First-principles data

Crystal & System & Theory & Remark & Result \\
\hline
bare monoclinic HfO2(-111) & Cl atom (bonded to Mo; 4.0 Å above the adsorbate-free surface's top heavy atom) of intact adsorbed MoOCl4, coverage 0.76 per nm² & r2SCAN on r2SCAN+rVV10 geometries & - & Bader charge on Cl in the ground state -0.43 e \\
pristine wurtzite ZnO(10-10) & Cl atom (bonded to 2 Zn of the surface; Cl-surface Zn 2.20 to 2.52 Å) of the adsorbed product of the step TiCl3* → TiCl2* + Cl* (earlier: TiCl4 dissociates at its bond to Cl), at a coverage of 0.75/nm² & r2SCAN on r2SCAN+rVV10 geometries & the product may have lower forms & Bader charge on Cl in the ground state -0.57 e; q_Bader(Cl) with the core hole (hole charge included) 0.08 e; adsorbate Bader electron gain in the core-hole state (overstates charge transfer) 0.31 \\